Compound & Symmetry & Theory & Shortest Co nearest-neighbor distance [angstrom] \\
\hline
FeCo & C2/m & DFT-PBEsol & 2.393 \\